First-principles data

Task: estimate the GGA-PBEsol result for MgCd2CoO4 [R3m] (remark: not the ground state).
Answer: calculated band-gap energy 0.00 eV

Q: What does r²SCAN give for AgCu5 [P4/mmm]?
A: The lowest zone-center optical phonon frequency (negative if imaginary) is 79.84 cm^-1.